First-principles data

- H/Si(001)-(2×1) (fully covered apart from the reacting sites), band of the Si-Cl stretch of Cl bonded to Si (mixed with the motion of the slab's own bonds; one mode per cell) at the reacting site before the step Cl* + H* → HCl(g) (with both atoms from the first of two neighbouring top atoms that aren't dimerised (SiH-Cl and SiH-H); each site atom also has an outer H), A_cell = 2.4 nm²: DFT-PBEsol (remark: not checked against measurements) infrared intensity (per cell, field normal to the surface) 21 km/mol
- β-Si3N4(0001) with 6.0 NH2 and 6.0 NH per nm², band of the rock of NH2 bonded to Si (the 2nd highest in wavenumber of 3 such; one mode per cell) at the reacting site after the step N-H* + Hf(NMe2)4 → N-Hf(NMe2)3* + HNMe2, 1.5 nm² cell: rev-vdW-DF2 (remark: not checked against measurements; the product may have lower forms; less sure, as it couples to atoms that were held) infrared intensity (per cell, field normal to the surface) 1.5 km/mol
- hydrogen-terminated Si0.5Ge0.5(100) (2×1 reconstruction, one hydrogen atom at each end of every dimer), band of the rock of CH3 bonded to N (mixed with the antisymmetric deformation of CH3 bonded to N; the highest in wavenumber of 3 such; 3 modes per cell) at the reacting site after the step Si-H* + Hf(NMe2)4 → Si-Hf(NMe2)3* + HNMe2, A_cell = 1.2 nm²: DFT-PBEsol (remark: not checked against measurements; one random arrangement of the alloy; the product may have lower forms) infrared intensity (per cell, field normal to the surface) 16 km/mol
- (101)-oriented alpha-cristobalite SiO2 with 4.9 Q3 Si-OH surface sites per nm², band of the symmetric C-H stretch of CH3 bonded to C (6 modes per cell) at the reacting site after the step O-H* + Mo(NtBu)2(NMe2)2 → O-Mo(NtBu)2(NMe2)* + HNMe2, A_cell = 1.6 nm²: r2SCAN+rVV10 (remark: not checked against measurements; the product may have lower forms) infrared intensity (per cell, field normal to the surface) 41 km/mol
- (OH + H)/Ge(100)-(2×1) with one pair on every dimer and all pairs oriented alike along the row, band of the bend of OH bonded to Ge (4 modes per cell) at the reacting site before the step O-H* + SiMe3(NMe2) → O-SiMe3* + HNMe2, A_cell = 1.3 nm²: DFT-PBEsol (remark: not checked against measurements; rough, from few k-points) infrared intensity (per cell, summed over both in-plane directions) 940 km/mol
- hydroxylated monoclinic HfO2(-111), with 2.3 terminal OH and 2.3 bridging OH per nm², band of the C-C stretch of CH3 bonded to C (mixed with the skeletal bend at Zn bonded to C and two O; one mode per cell) at the reacting site after the step O-H* + ZnEt2 → O-ZnEt* + C2H6, 1.3 nm² cell: DFT-PBEsol (remark: not checked against measurements; the product may have lower forms) infrared intensity (per cell, field normal to the surface) 0.0 km/mol
- hydroxylated α-Al2O3(0001) (15.3 bridging OH/nm²), band of the C-C stretch of CH3 bonded to C (one mode per cell) at the reacting site after the step O-H* + Hf(MeCp)2Me(OMe) → O-Hf(MeCp)2(OMe)* + CH4, A_cell = 1.4 nm²: rev-vdW-DF2 (remark: not checked against measurements; the product may have lower forms) infrared intensity (per cell, field normal to the surface) 0.0 km/mol
- clean Si0.75Ge0.25(001)-2×1, band of the Si-H stretch of SiH bonded to Ge and two Si (one mode per cell) at the reacting site after the step SiH4(g) → SiH3* + H* (at the two atoms of one dimer (bare Si and bare Si)), 2.4 nm² cell: DFT-PBEsol (remark: not checked against measurements; the product may have lower forms) infrared intensity (per cell, field normal to the surface) 9.2 km/mol